Within LC-ωPBE-D3(BJ)/SMD//B3LYP-D4 with no outer waters, the formation of [Hf(C₂H₅O₂)(OH)(H₂O)₆]²⁺ from [Hf(OH)₂(H₂O)₆]²⁺ and C₂H₆O₂ in aqueous solution with release of H₂O (ligand, in any protonation state: ethylene glycol) (remark: not checked against measurements, and ωB97M-V/SMD's mean absolute error on binding constants is 9.3 log units) is found to have a common logarithm of the reaction equilibrium constant at 25 °C of 0.2.
the aqueous speciation reaction [Sb(C₂H₄NO₂)(OH)₂(H₂O)] + C₂H₅NO₂ = [Sb(C₂H₄NO₂)₂(OH)(H₂O)] + H₂O (ligand, in any protonation state: glycinate) was studied in r2SCAN-D4/SMD//B3LYP-D4 with no outer waters (remark: not checked against measurements, and ωB97M-V/SMD's mean absolute error on binding constants is 9.3 log units), where its common logarithm of the reaction equilibrium constant at 25 °C equals -1.0.
the aqueous reaction [TaO(C₆H₄O₂)(OH)₂(H₂O)]⁻ + C₆H₆O₂ → [Ta(C₆H₄O₂)₂(OH)₂]⁻ + 2 H₂O (ligand, in any protonation state: catecholate) was studied in PBE0-D3(BJ)/SMD//B3LYP-D4 with 12 explicit outer waters (remark: not checked against measurements, and ωB97M-V/SMD's mean absolute error on binding constants is 2.5 log units), where its common logarithm of the reaction equilibrium constant at 25 °C equals 8.0.
Within ωB97M-V/SMD//B3LYP-D4 with 12 explicit outer waters, the ligand-exchange equilibrium [NbO(O₂)₂(H₂O)₂]⁻ + H₂O₂ ⇌ [Nb(O₂)₃(H₂O)₂]⁻ + H₂O in water (ligand, in any protonation state: peroxide) (remark: not checked against measurements, and ωB97M-V/SMD's mean absolute error on binding constants is 2.5 log units) is found to have a common logarithm of the reaction equilibrium constant at 25 °C of 3.1 and a ΔrG° at 25 °C of -17.4 kJ mol⁻¹.
the aqueous speciation reaction [Zr(OH)₄(H₂O)₂] + C₇H₆O₃ = [Zr(C₇H₅O₃)(OH)₃(H₂O)₂] + H₂O (ligand, in any protonation state: salicylate) was studied in r2SCAN-D4/SMD//B3LYP-D4 with no outer waters (remark: not checked against measurements, and ωB97M-V/SMD's mean absolute error on binding constants is 9.3 log units), where its common logarithm of the reaction equilibrium constant at 25 °C equals 6.6.
the aqueous conversion of [TaO(OH)₃(H₂O)₂] and C₇H₆O₃ into [Ta(C₇H₄O₃)(OH)₃(H₂O)] with elimination of 2 H₂O (ligand, in any protonation state: salicylate) was studied in ωB97M-V/SMD//B3LYP-D4 with 12 explicit outer waters plus a DLPNO-CCSD(T) correction found without them (remark: not checked against measurements, and ωB97M-V/SMD's mean absolute error on binding constants is 2.5 log units), where its common logarithm of the reaction equilibrium constant at 25 °C equals 4.2.
the aqueous equilibrium [TiO(C2H5NO2)(H2O)4]²⁺ + C2H5NO2 ⇌ [TiO(C2H5NO2)2(H2O)3]²⁺ + H2O (ligand, in any protonation state: glycinate) was studied in r2SCAN-D4/SMD//B3LYP-D4 with 12 explicit outer waters (remark: not checked against measurements, and ωB97M-V/SMD's mean absolute error on binding constants is 2.5 log units), where its common logarithm of the reaction equilibrium constant at 25 °C equals -1.3.
Within ωB97M-V/SMD//B3LYP-D4 with no outer waters, the aqueous equilibrium [WO(OH)3(H2O)2] + C2H5NO2 ⇌ [WO(C2H4NO2)(OH)2(H2O)] + 2 H2O (ligand, in any protonation state: glycinate) (remark: not checked against measurements, and ωB97M-V/SMD's mean absolute error on binding constants is 9.3 log units) is found to have a common logarithm of the reaction equilibrium constant at 25 °C of 5.9 and a ΔrG° at 25 °C of -33.6 kJ mol⁻¹.
the aqueous equilibrium [Hf(C5H7O2)(OH)(H2O)4]²⁺ + C5H8O2 ⇌ [Hf(C5H7O2)2(H2O)4]²⁺ + H2O (ligand, in any protonation state: acetylacetonate) was studied in PBE0-D3(BJ)/SMD//B3LYP-D4 with no outer waters (remark: not checked against measurements, and ωB97M-V/SMD's mean absolute error on binding constants is 9.3 log units), where its common logarithm of the reaction equilibrium constant at 25 °C equals 6.2.
the exchange equilibrium [SiO₂(OH)₂]^2- + C₆H₆O₃ <=> [SiO₂(C₆H₅O₃)(OH)]^2- + H₂O in aqueous medium (ligand, in any protonation state: maltolate) was studied in ωB97M-V/SMD//B3LYP-D4 with 12 explicit outer waters plus a DLPNO-CCSD(T) correction found without them (remark: not checked against measurements, and ωB97M-V/SMD's mean absolute error on binding constants is 2.5 log units; a structure keeps a stray imaginary mode), where its common logarithm of the reaction equilibrium constant at 25 °C equals 1.2.
the aqueous equilibrium [RuO(OH)4] + C4H6O6 ⇌ [RuO2(C4H4O6)(H2O)] + 2 H2O (ligand, in any protonation state: L-tartrate) was studied in r2SCAN-D4/SMD//B3LYP-D4 with 12 explicit outer waters (remark: not checked against measurements, and ωB97M-V/SMD's mean absolute error on binding constants is 2.5 log units; a structure keeps a stray imaginary mode), where its common logarithm of the reaction equilibrium constant at 25 °C equals 4.3.
the aqueous speciation reaction [WO(OH)₃(H₂O)₂] + H₄SiO₄ = [WO(H₃SiO₄)(OH)₂(H₂O)₂] + H₂O (ligand, in any protonation state: silicate) was studied in ωB97M-V/C-PCM//B3LYP-D4 with no outer waters (remark: not checked against measurements, and ωB97M-V/SMD's mean absolute error on binding constants is 9.3 log units), where its common logarithm of the reaction equilibrium constant at 25 °C equals 3.0.